First-principles data

When tetragonal niobium trialuminide (NbAl3) in I4/mmm (D0₂₂, [001] uniaxial-stress tension (transverse and shear stresses zero)) is calculated with r²SCAN (remark: this method missed its lab check; in r2SCAN an instability sets in before the peak), the ideal strength in tension (first peak of the true stress vs. strain curve) is 32.7 GPa and the σ_ideal/E is 0.117.
When cubic lithium fluoride (LiF) in Fm-3m (under uniaxial tension along [110], all other stress components relaxed) is calculated with RPBE (remark: the same calculation in r2SCAN missed its lab check; in r2SCAN an instability sets in before the peak), the ideal strength in tension (first peak of the true stress vs. strain curve) is 8.46 GPa.